PBEsol on rescaled r²SCAN geometries run on HfAl₃ (No. 139), free-standing (001) slab, 0.66 nm thick,, D022-ordered, 3-monolayer slab, Al termination at both surfaces, T = 300 K, current parallel to [110] (remark: not checked against measurements) finished: ballistic conductance normalised to width = 5.07 G₀/nm, ballistic conductance normalised to cross-sectional area = 0.592 ×10¹⁵ S/m², bulk-normalized ballistic conductance per area = 1.28, conductivity relative to bulk at the same constant relaxation time = 0.907
PBEsol + non-self-consistent spin-orbit coupling on rescaled r²SCAN geometries run on Pt₂Si (No. 139), free-standing (001) slab, 0.4 nm thick,, 3 atomic layers thick, Si-terminated top and bottom, current in the [010] direction at 300 K (remark: not checked against measurements) finished: conductance per unit width in the ballistic limit (Fermi energy shifted by -0.2 eV) = 1.77 G₀/nm, conductance per unit width in the ballistic limit (Fermi energy shifted by -0.1 eV) = 1.39 G₀/nm, conductance per unit width in the ballistic limit (Fermi energy shifted by +0.1 eV) = 1.58 G₀/nm, conductance per unit width in the ballistic limit (Fermi energy shifted by +0.2 eV) = 1.37 G₀/nm
PBEsol on rescaled r²SCAN geometries run on NbAs (No. 109), free-standing (001) slab, 4.12 nm thick,, 28 atomic layers thick, inequivalent surfaces, Nb termination on top, T = 300 K, current ∥ the more conductive in-plane ⟨100⟩ axis (remark: not checked against measurements) finished: conductance per unit width in the ballistic limit (Fermi energy shifted by -0.2 eV) = 16.4 G₀/nm, conductance per unit width in the ballistic limit (Fermi energy shifted by -0.1 eV) = 13.7 G₀/nm, conductance per unit width in the ballistic limit (Fermi energy shifted by +0.1 eV) = 7.63 G₀/nm, conductance per unit width in the ballistic limit (Fermi energy shifted by +0.2 eV) = 9.11 G₀/nm
PBEsol on rescaled r²SCAN geometries run on Rh (No. 225), free-standing (110) slab, 1.21 nm thick,, 9-atomic-layer slab, ordered F adsorption on the top side at a coverage of 9.8 × 10¹⁴ atoms/cm², conduction along [001] at 300 K (remark: not checked against measurements; functionals differ widely on its moments) finished: conductance per unit width in the ballistic limit (Fermi energy shifted by -0.2 eV) = 16.7 G₀/nm, conductance per unit width in the ballistic limit (Fermi energy shifted by -0.1 eV) = 17.6 G₀/nm, conductance per unit width in the ballistic limit (Fermi energy shifted by +0.1 eV) = 16.2 G₀/nm, conductance per unit width in the ballistic limit (Fermi energy shifted by +0.2 eV) = 19.0 G₀/nm
PBEsol on rescaled r²SCAN geometries run on ZrAl₃ (No. 139), free-standing (001) slab, 2.8 nm thick,, D0₂₃-type film of 19 atomic planes, Al termination on both sides, surface cut 2.14 Å above the first Al/Zr plane beneath, T = 300 K, I ∥ [110] (remark: not checked against measurements) finished: ballistic conductance normalised to width = 16.5 G₀/nm, ballistic conductance normalised to cross-sectional area = 0.459 ×10¹⁵ S/m², bulk-normalized ballistic conductance per area = 1.06, conductivity relative to bulk at the same constant relaxation time = 0.957
PBEsol on rescaled r²SCAN geometries run on TaN (Fm-3m), free-standing 0.47 nm thick (110) film, 3 atomic layers, 300 K, current along [001] (remark: not checked against measurements; functionals differ widely on its moments) finished: ballistic conductance normalised to width = 6.28 G₀/nm, ballistic conductance normalised to cross-sectional area = 1.05 ×10¹⁵ S/m², bulk-normalized ballistic conductance per area = 0.699, conductivity relative to bulk at the same constant relaxation time = 0.404
PBEsol + non-self-consistent spin-orbit coupling run on Pt (Fm-3m), free-standing 0.68 nm thick (111) film, 3 atomic layers, with 7.5 N atoms/nm² adsorbed in an ordered layer on the top face, 300 K, current along [1-21] (remark: not checked against measurements) finished: ballistic conductance normalised to width = 8.31 G₀/nm, ballistic conductance normalised to cross-sectional area = 0.949 ×10¹⁵ S/m², bulk-normalized ballistic conductance per area = 0.535, conductivity relative to bulk at the same constant relaxation time = 0.395, ballistic conductance ratio G/G_clean (same crystallographic direction) = 0.609
RPBE on rescaled r²SCAN geometries run on NiSi₂ (No. 225), free-standing (111) slab, 1.24 nm thick,, atomic layers: 12, termination: Si on Ni (both surfaces), as-cut outer layer spacing: 0.78 Å, adsorbate: N (ordered, top surface), coverage: 8 atoms/nm², temperature: 300 K, current direction: [12̄1] (remark: not checked against measurements) finished: conductance per unit width in the ballistic limit (Fermi energy shifted by -0.2 eV) = 7.23 G₀/nm, conductance per unit width in the ballistic limit (Fermi energy shifted by -0.1 eV) = 7.11 G₀/nm, conductance per unit width in the ballistic limit (Fermi energy shifted by +0.1 eV) = 7.99 G₀/nm, conductance per unit width in the ballistic limit (Fermi energy shifted by +0.2 eV) = 8.30 G₀/nm
PBEsol on rescaled r²SCAN geometries run on TaSi₂ (No. 180), free-standing (0001) slab, 1.31 nm thick,, 6 atomic layers thick, [101̄0] transport direction, T = 300 K (remark: not checked against measurements) finished: ballistic conductance normalised to width = 9.29 G₀/nm, ballistic conductance normalised to cross-sectional area = 0.551 ×10¹⁵ S/m², bulk-normalized ballistic conductance per area = 1.53, conductivity relative to bulk at the same constant relaxation time = 1.14
DFT (r2SCAN) run on Al₃Cu₂ (No. 164), free-standing (112̄0) slab, 0.41 nm thick,, 2 atomic layers thick, [0001] transport direction, T = 300 K (remark: not checked against measurements) finished: ballistic conductance normalised to width = 3.60 G₀/nm, ballistic conductance normalised to cross-sectional area = 0.681 ×10¹⁵ S/m², bulk-normalized ballistic conductance per area = 1.28, conductivity relative to bulk at the same constant relaxation time = 1.19
RPBE on rescaled r²SCAN geometries run on TiSi₂ (No. 70), free-standing (111) slab, 0.87 nm thick,, shortest axis a, longest axis c, slab of 14 atomic planes terminated by Si on both sides, cut 0.28 Å above the next Si plane, top face carrying an ordered H layer at 4.4 atoms nm⁻², at 300 K with current in the [11̄0] direction (remark: not checked against measurements) finished: ballistic conductance normalised to width = 3.76 G₀/nm, ballistic conductance normalised to cross-sectional area = 0.332 ×10¹⁵ S/m², bulk-normalized ballistic conductance per area = 0.542, conductivity relative to bulk at the same constant relaxation time = 0.272
DFT (r2SCAN) run on Mo₂N (No. 141), free-standing (100) slab, 0.21 nm thick,, 1-atomic-layer slab, [001] transport direction, 300 K (remark: not checked against measurements; magnetic here, unlike the bulk, perhaps spuriously) finished: conductance per unit width in the ballistic limit (Fermi energy shifted by -0.2 eV) = 2.83 G₀/nm, conductance per unit width in the ballistic limit (Fermi energy shifted by -0.1 eV) = 3.16 G₀/nm, conductance per unit width in the ballistic limit (Fermi energy shifted by +0.1 eV) = 1.91 G₀/nm, conductance per unit width in the ballistic limit (Fermi energy shifted by +0.2 eV) = 1.01 G₀/nm